Computed values

We ran r2SCAN ΔSCF on r2SCAN+rVV10 geometries on a Cl atom (in BClH2N; bonded to B) of the adsorbed product of the step O-BCl2* + NH3 → O-BCl(NH2)* + HCl (earlier: BCl3 binds at O-H and loses Cl as HCl) on low-cristobalite SiO₂ (101) facet terminated by single silanols at 4.9/nm² (θ = 0.61 nm⁻²) (remark: its lab check passed, but had no case like this; the product may have lower forms) and found that its Cl 2p3/2 core-electron binding energy (CEBE) from the adsorbate-free substrate's vacuum level on a scale anchored to one measured line is 205.82 eV. We ran PBEsol ΔSCF on r2SCAN+rVV10 geometries on a Cl atom (in Cl3Si; bonded to Si, and to Hf of the surface; one of 2 alike) of the adsorbed product of the step O-H* + SiCl4 → O-SiCl3* + HCl on hydroxylated m-HfO₂(1̄11) with terminal and bridging OH coverages of 2.3 and 2.3 nm⁻² (θ = 0.76 nm⁻²) (remark: its lab check passed, but had no case like this; the product may have lower forms) and found that its Cl 2p3/2 core-electron binding energy (CEBE) from the adsorbate-free substrate's vacuum level on a scale anchored to one measured line is 204.38 eV. We ran PBEsol ΔSCF on r2SCAN+rVV10 geometries on a Cl atom (bonded to Al; accepting an H bond from O; one of 3 alike) of intact adsorbed AlCl3 on a-Al₂O₃ (7.2 OH/nm²) (θ = 0.90 nm⁻²) (remark: its lab check passed, but had no case like this; one small patch, and a learned potential made the glass; the surface is metastable, as it has a lower form; a bond of the surface opens) and found that its Cl 2p3/2 core-electron binding energy (CEBE) from the adsorbate-free substrate's vacuum level on a scale anchored to one measured line is 204.22 eV. When a Cl atom (bonded to Mo, and to 2 Ru of the surface; one of 2 alike) of intact adsorbed MoCl5 on clean Ru(0001) (θ = 0.99 nm⁻²) is calculated with r2SCAN ΔSCF on r2SCAN+rVV10 geometries (remark: its lab check passed, but had no case like this), the Fermi-referenced Cl 2p3/2 XPS binding energy calibrated to a single measured peak is 198.81 eV. When a Cl atom (in Cl2Si; bonded to Si) of reacted SiHCl3 (split into Cl2Si (on Ir and O), H (on O) and Cl (on Ir)) on Ir(111)-(2×2)-O (θ = 1/4, fcc sites) (θ = 0.98 nm⁻²) is calculated with PBEsol ΔSCF on r2SCAN+rVV10 geometries (remark: its lab check passed, but had no case like this; other products may be lower), the Fermi-referenced Cl 2p3/2 XPS binding energy calibrated to a single measured peak is 198.94 eV.